{"formula": "monoclinic C7H12N4O3S", "sg": "#4", "xc": "r2SCAN+rVV10", "volume [Å³/atom]": 9.0}
{"formula": "Sr4Ti3NbO12", "sg": "Im-3m", "xc": "r2SCAN+U", "volume [Å³/atom]": 12.3}
{"formula": "monoclinic KCoRhCl6", "sg": "#5", "xc": "r2SCAN+U+rVV10", "volume [Å³/atom]": 25.4}
{"formula": "Cs3K3CdCl8", "sg": "R-3m", "xc": "r2SCAN+rVV10", "volume [Å³/atom]": 36.0}